Compound, Space group, Case, Theory, Electron affinity χ [eV]
Ca₃MoO₆, "R-3, rhombohedral", "(21-34) slab, terminated by Ca over CaO₃, from the bulk band edges", HSE06 hybrid DFT, 2.29